Calculated properties

r2SCAN with half a core hole gives an O atom (of a hydroxyl; neighbours Ga at 1.91 Å (which has 4 O), Ga at 2.05 Å (6 O), Ga at 2.30 Å (6 O); H at 0.976 Å; 0.98 Å from the defect) at interstitial H (charge +1; as a hydroxyl; nearest metals Ga at 2.3 Å, Ga at 2.4 Å, Ga at 2.7 Å, Ga at 2.7 Å and Ga at 3.0 Å) in Ga2O3 in the amorphous phase (1 eV broadening, energies calibrated against the measured ZnO peak) (remark: such values missed their lab check; a learned potential made the glass) an oxygen K-edge photoabsorption onset (defined by σ reaching 0.25 Mb) of 534.82 eV, an O K-edge XAS centroid (528–548 eV) of 540.60 eV, a 1st peak energy in O K-XANES (of 2 peaks) of 536.9 eV and an O K-edge photoabsorption peak location (no. 2 of 2) of 541.5 eV.
optB88-vdW//rev-vdW-DF2 gives the reaction Rh(acac)(cod)* → Rh(cyclo[CCH2CH2CHCHCH2CH2CH])(acac)* + H* on Rh(211) precovered with 7.9 O per nm² (1.78 nm² cell, acac: acetylacetonate, cod: 1,5-cyclooctadiene) (remark: the same calculation in rev-vdW-DF2 missed its lab check on clean surfaces' barriers; the surface itself rearranges; any barrier to entering the layer is left out) an apparent activation energy relative to the gas-phase reactant of -0.92 eV.
r2SCAN+rVV10//rev-vdW-DF2 gives the H-transfer step from adsorbed CH2CHCH2 to the Ir(100) surface, CH2CHCH2* → CH2CHCH* + H* (remark: the same calculation in rev-vdW-DF2 missed its lab check) a forward activation barrier from the adsorbed reactant of 0.23 eV.
DD-RSH-CAM predicts that a W substitutional on Sb (W_Sb) in stibnite antimony sulfide (space group Pnma) (at the 4c position, 5 × S at ⟨d⟩ = 2.70 Å) (remark: spin-orbit coupling matters here, and is left out; less sure for a partly filled d or f shell; the carriers may be the host's own) has a transition level ε(0/2-) measured from the VBM of 1.49 eV and a transition level ε(0/2-) measured down from the CBM of 0.32 eV.